1. NbVFe<sub>2</sub> in P4/mmm, No. 123: PBEsol volume 12.5 Å3/atom
2. GaAl<sub>3</sub>N<sub>2</sub>As<sub>2</sub> in P3m1, No. 156: r2SCAN lattice parameter a 3.557 Å, lattice parameter c 11.86 Å
3. CrRu2 in C2/m, (001) surface, 18.1 Å film: LDA net magnetization 0.14 μ_B/atom
4. MnFePd<sub>3</sub>Ni<sub>3</sub> in Pmmm, No. 47: PBEsol average DOS within approximately ±0.4 eV of the Fermi level 0.768 states/eV per atom, DOS spin polarization near E<sub>F</sub> -27.99 %, maximum local spin moment 3.648 μB
5. Ni<sub>2</sub>AgSn<sub>4</sub>(0001) in R-3m, No. 166, 8.8 Å thick layer: HSE12s calculated band gap E<sub>g</sub> 0.00 eV
6. Ba<sub>2</sub>HgS<sub>3</sub> in Pnma, No. 62, neutral S-site vacancy (V<sub>S</sub>) (site 2 of 3), 48-site supercell: vdW-DF-C09 calculated maximum bandgap in the neighbourhood of the Fermi energy 1.231 eV, calculated HOMO-LUMO energy gap ΔE<sub>HL</sub> 1.231 eV
7. WCo2Pt in I-4m2, (100) surface, 3.7 Å film: PBEsol+SOC (remark: doubtful: the result may owe much to the strain of another method's geometry) E<sub>vac</sub> − E<sub>F</sub> 4.93 eV
8. Y5Rh2Pd in Fmmm, neutral Rh-on-Y antisite (9-fold site), 32-atom cell, from the pure elements: r2SCAN defect formation enthalpy ΔH<sub>f</sub> 0.54 eV
9. In4PAs3 in Cm, (010) surface, 8.5 Å film: r2SCAN specific surface energy 0.59 J m-2
10. Sc<sub>2</sub>MnRh<sub>3</sub> in Cmmm, No. 65: PET-OMat-S (machine-learned potential) formation energy from the elements -0.74 eV atom⁻¹
11. FeNi<sub>2</sub> in I4/mmm, No. 139: PBEsol (remark: without LO-TO splitting) top zone-centre optical mode 297 cm^-1
12. ZrMo3S8 in P-6m2, Bi substituting for Mo (site 2 of 2), 1 in 9: r2SCAN average DOS within approximately ±0.4 eV of the Fermi level 0.222 states/eV per atom
13. VNi2Al in P4/mmm: LDA average DOS within approximately ±0.4 eV of the Fermi level 0.892 states/eV per atom
14. Cr3Si-type Ta<sub>3</sub>Pt, neutral Pt-site vacancy (V<sub>Pt</sub>), Ta-rich case, periodic cell with 32 atoms: HSE06 (remark: doubtful: it includes the strain energy of another functional's geometry) defect formation enthalpy ΔH<sub>f</sub> 3.44 eV
15. BaNi<sub>2</sub>Ga<sub>2</sub>(1 0 0) in I4/mmm, No. 139, 6.2 Å thick layer: r2SCAN average nearest-neighbor distance 2.565 Å, vertical distance between the film's topmost and bottommost nuclei 4.515 Å, minimum interatomic distance 2.353 Å
16. Zr<sub>4</sub>GaAl in P4/mcc, No. 124, Ga-site Zn (Zn<sub>Ga</sub>), 1-in-4 replacement: r2SCAN average DOS within approximately ±0.4 eV of the Fermi level 1.114 states/eV per atom
17. HfMo$_2$Si$_8$W in Cmmm, neutral Mo-site vacancy, supercell size: 24 atoms, reference: pure elements: r2SCAN defect formation enthalpy ΔH<sub>f</sub> 4.41 eV
18. MoCu in P4/mmm, No. 123, Mo-site vanadium, 1-in-16 replacement: r2SCAN substitution energy E<sub>sub</sub> -0.31 eV
19. W3MoGe2Si6 in C2/m, Al substituting for Ge, 25% Al: r2SCAN lattice parameter a 8.562 Å, cell parameter along the b axis 3.227 Å, lattice parameter c 12.53 Å, average of the 10 shortest interatomic distances from the doping site 2.654 Å, ΔV/V (per-atom volumes) -0.118 %
20. VMn<sub>2</sub>Co(1 1 0) in Fm-3m, No. 225, 8.0 Å thick layer: r2SCAN (remark: doubtful) specific surface energy 2.14 J m-2
21. Ta<sub>4</sub>CoAl in P4/mcc, No. 124: MACE-MPA-0 (machine-learned potential) volume 16.7 Å3/atom
22. CsMoO<sub>3</sub> in P2<sub>1</sub>/m, No. 11: LDA maximum local spin moment 0.820 μB
23. CuHfNS in R-3m: PET-OMat-S (machine-learned potential) formation energy from the elements -1.13 eV atom⁻¹
24. chalcopyrite CdSiAs<sub>2</sub>, Cd-site Hf (Hf<sub>Cd</sub>), 1-in-10 replacement: WC total spin magnetic moment of the cell 1.926 μB, maximum local spin moment 0.634 μB
25. InAsS<sub>4</sub> in I-4, No. 82, In-site Zn (Zn<sub>In</sub>), 1-in-5 replacement: vdW-DF-C09 (remark: doubtful: the moment doesn't fit the electron count, so bands are partly filled on this k-mesh) calculated maximum bandgap in the neighbourhood of the Fermi energy 1.848 eV, calculated HOMO-LUMO energy gap ΔE<sub>HL</sub> 0.000 eV
26. Sn2GeSi in P21/m, (001) surface, 7.0 Å film, hydrogen-capped: r2SCAN calculated direct band gap 0.938 eV
27. LaN<sub>2</sub> in C2/c, No. 15: PBEsol minimum optical phonon frequency ω<sub>min</sub> at the Γ point (imaginary modes negative) 104.2 cm^-1
28. Ba<sub>2</sub>Pt<sub>3</sub>PdZn<sub>4</sub> in P-4m2, No. 115, neutral Zn-site vacancy (V<sub>Zn</sub>) (site 3 of 3), 30-site supercell: vdW-DF average DOS within approximately ±0.4 eV of the Fermi level 0.300 states/eV per atom
29. MgRh<sub>5</sub>Zn<sub>4</sub> in P4/mmm, No. 123: BLYP average DOS within approximately ±0.2 eV of the Fermi level 0.645 states/eV per atom
30. CaY<sub>2</sub>Cu in P4/mmm, No. 123: PET-OMAD-S (machine-learned potential) formation energy from the elements -0.06 eV atom⁻¹
31. Zn<sub>2</sub>In<sub>3</sub>(1 0 0) in P4/mbm, No. 127, 10.8 Å thick layer: HSE06 E<sub>vac</sub> − E<sub>F</sub> 4.10 eV
32. PtAgCu<sub>2</sub> in P4/mmm, No. 123: PET-OMat-S (machine-learned potential) minimum optical phonon frequency ω<sub>min</sub> at the Γ point (imaginary modes negative) 89.58 cm^-1